At the r²SCAN+SOC level, a Pt-on-Rh substitution in cubic Zn7Rh (space group #225) (1/4 substitution) shows a substitution energy of -0.01 eV.

At the r²SCAN+D4 level, a Te-on-Cl substitution (6-fold site) in tetragonal ordered Cs0.5Li0.5Cl (space group #129) (1/16 substitution) shows a substitution energy of 4.04 eV.

At the BEEF-vdW level, a Ba-on-Rb substitution in hexagonal AuRbTe (space group #194) (1/8 substitution) (remark: doubtful) shows a substitution energy of -0.77 eV.

At the r²SCAN+D3(BJ) level, an Al-on-In substitution (site 2 of 5) in trigonal GaIn5Se6 (space group #156) (1/20 substitution) shows a substitution energy of -0.35 eV.